Calculated properties

Calculations on TaOsSb in #216 with r2SCAN, quasi-harmonic to first order yield an average linear CTE at 300 K (r2SCAN) of 5.3 ×10⁻⁶ K⁻¹, a mean linear CTE (300–1000 K, r2SCAN) of 5.5 ×10⁻⁶ K⁻¹ and a Grüneisen γ (300 K, r²SCAN) of 1.64. Calculations on Cs₂PtCl₄F in #123 with an independent-particle absorption spectrum (r2SCAN+rVV10, shifted to HSE06's gap) yield a birefringence at 589 nm of 0.068, a real refractive index (589 nm) of 1.88 and a calculated absorption onset offset E_onset − Eg of 0.88 eV. Calculations on PbGeBr₂Cl₂ in #1 with rev-vdW-DF2 yield a total magnetic moment per atom of 0.00 μB per atom. Calculations on Li₂Pd in #164 (treated as non-magnetic) with r²SCAN yield a density of 4.79 g/cm³, an energy of cohesion of 2.77 eV per atom and an electronic density of states at the Fermi level N(EF) of 0.229 per eV per atom. Calculations on MgInN in #129 with r2SCAN+rVV10, for the best-conducting or the mean polarisation yield a lowest plasmon energy for the most conductive or the average polarisation of 12.86 eV. Calculations on K2MgZnP2 in Ibam with r2SCAN+rVV10 yield a calculated Kane energy parameter of the lowest vertical band-to-band transition of 0.00 eV and a calculated absorption onset offset E_onset − Eg of 0.47 eV. Calculations on KSbI₄ in #12 with HSE06+D3 yield a calculated smallest valence-to-conduction band separation at the same k-point of 2.22 eV, a calculated electronic band gap Eg with SOC included of 1.74 eV, a density of 4.60 g/cm³ and an energy above the lowest-energy combination of other phases of 36 meV atom⁻¹. Calculations on NbIrSn in F-43m with PET-OMAD, quasi-harmonic to first order (on a structure that the potential relaxed and DFT didn't) yield an orientationally averaged coefficient of linear thermal expansion α at 300 K from a machine-learned interatomic potential of 5.8 ×10⁻⁶ K⁻¹, an average coefficient of linear thermal expansion between 300 and 1000 K from a machine-learned interatomic potential of 6.0 ×10⁻⁶ K⁻¹, an average Grüneisen parameter at 300 K from a machine-learning potential of 1.52, a lattice thermal expansion coefficient (1/a)(da/dT) at 300 K with an ML potential of 5.8 ×10⁻⁶ K⁻¹, a b-axis CTE at 300 K (ML potential) of 5.8 ×10⁻⁶ K⁻¹ and a MLIP-predicted c-axis CTE at 300 K of 5.8 ×10⁻⁶ K⁻¹. Calculations on Ba₂SrCl₆ in #189 with the Bethe-Salpeter equation (on r2SCAN's bands) yield a Bethe-Salpeter binding energy Eb of the first singlet exciton of 0.618 eV and an E(S1) − E(T1) of 30.5 meV. With r2SCAN+rVV10, we obtain for BaHgO₂ in #18 a calculated band gap of 2.94 eV. With r²SCAN, we obtain for LiNi₃O₄ in #139 a density of 5.97 g/cm³, an energy above the lowest-energy combination of other phases of 33 meV atom⁻¹, an energy of cohesion of 4.69 eV per atom and an electronic density of states at the Fermi level N(EF) of 0.14 per eV per atom. Calculations on Tl₁₇O₇Br₃ in #194 with HSE yield a calculated band gap of 1.24 eV.